Computed values

hexagonal niobium(III) nitride (P-6m2), silicon diffusing by the vacancy mechanism, N-substitutional, in a pair with V_N, rich limits at Δμi = 0 or zero vacancy formation energy, whichever is reached first, without other compounds by PBEsol on r2SCAN geometries (remark: the same calculation in r2SCAN missed its lab check; diffusion in real samples may be far faster) → activation energy of diffusion with equilibrium vacancies (Nb-rich) 4.97 eV, activation energy of diffusion with equilibrium vacancies (N-rich) 7.63 eV
tetragonal dititanium nitride (P42/mnm), molybdenum diffusing by the vacancy mechanism, Ti-substitutional, in a pair with V_Ti, rich limits at Δμi = 0 or zero vacancy formation energy, whichever is reached first, without other compounds by optB86b-vdW on r2SCAN geometries (remark: the same calculation in r2SCAN missed its lab check; diffusion in real samples may be far faster) → activation energy of diffusion with equilibrium vacancies (Ti-rich) 6.82 eV, activation energy of diffusion with equilibrium vacancies (N-rich) 4.65 eV